| Compound | Case | Functional | Remark | Energy change on reactant adsorption (adsorbed minus separated) [eV] | Final-state energy with the by-product desorbed, referenced to the isolated reactants [eV] | Reaction energy ΔE from non-interacting reactants to adsorbed products, desorption not included [eV] | ΔE_des (gaseous product) [eV] |
|---|---|---|---|---|---|---|---|
| α-cristobalite SiO2(101) with a single-silanol density of 4.9 nm⁻² | reaction O-H* + GaCl3 → O-GaCl2* + HCl (first ligand exchange), periodic cell with a 1.63 nm² cross section | HSE06-D3(BJ)//r2SCAN+rVV10 with a ωB97M-V cluster correction | not checked against measurements | -1.34 | -0.61 | -0.95 | 0.34 |